Calculated properties

crystal  space group  system  functional  remark  result
Cu$_{10}$Sn$_3$  P6$_3$/m, #176  substitutional Ag on the Cu site (AgCu) (site 2 of 4), site fraction 1/20  DFT-r2SCAN  -  density of states within about 0.4 eV of the Fermi energy 0.215 states/eV per atom
AlB2-type molybdenum diboride  -  -  HISS  -  density of states within about 0.4 eV of the Fermi energy 0.381 states/eV per atom
pyrophyllite dehydroxylate (Al$_2$Si$_4$O$_{11}$)  -  2D slab, thickness 1 layer  TASK  -  IP 7.27 eV
Pb$_6$Sn$_2$Se$_7$Te  Pm, #6  substitutional Sb on the Se site (SbSe) (site 4 of 7), site fraction 1/14  r²SCAN+SOC  doubtful: it includes the strain energy of another functional's geometry  substitution energy 1.49 eV
Ge4C  C2/m  (110) surface, 10.8 Å film  DFT-r2SCAN  -  calculated bandgap energy 0.00 eV
Ag$_2$HgGeSTe$_3$  Cm, #8  substitutional As on the S site (AsS), site fraction 1/4  PET-OMat-S (machine-learned potential)  -  substitution energy 0.88 eV
SrAg$_2$GeS$_4$(110) slab  Pmn2$_1$, #31  10.6 Å thick  DFT-HSE06  -  nearest-neighbor distance averaged over all atoms 2.361 Å; z$_{max}$ − z$_{min}$ of the slab's atomic positions 9.742 Å; shortest interatomic distance 2.175 Å
Pt$_7$Cu$_5$  P4mm, #99  substitutional Ni on the Pt site (NiPt) (site 4 of 7), Ni doping level: 7.14%  DFT-r2SCAN  -  lattice parameter along the a axis 2.748 Å; unit-cell edge length c 21.60 Å; avg. dopant–NN distance (12 neighbors) 2.679 Å; change in average atomic volume -1.118 %
gamma′-trinickel aluminide  Pm-3m, #221  substitutional Pb on the Ni site (PbNi), Pb doping level: 4.17%  HSEsol  doubtful: the cell isn't fully relaxed  density of states within about 0.4 eV of the Fermi energy 0.294 states/eV per atom; DOS spin polarization near E$_F$ -19.35 %; total spin magnetic moment of the cell 6.085 Bohr magnetons; maximum spin magnetic moment on a single atom 0.622 Bohr magnetons
SnSSe  Pccm, #49  -  PET-MAD-S 1.6+D3(BJ) (machine-learned potential)  -  V/N 30.7 Å3/atom
SrNiCu$_2$  R-3m, #166  -  DFT-PBEsol  -  density of states within about 0.2 eV of the Fermi energy 0.491 states/eV per atom; mean carrier speed at the Fermi energy 4.961 10⁵ m/s; Voigt–Reuss–Hill shear modulus 31.54 GPa; Hill-averaged Young's modulus 82.21 GPa; elastic tensor component C$_{11}$ 172.3 GPa; elastic tensor component C$_{12}$ 60.93 GPa
Ru3Ge7  Im-3m  neutral Ru vacancy, 40-atom cell  DFT-r2SCAN  -  density of states within about 0.4 eV of the Fermi energy 0.301 states/eV per atom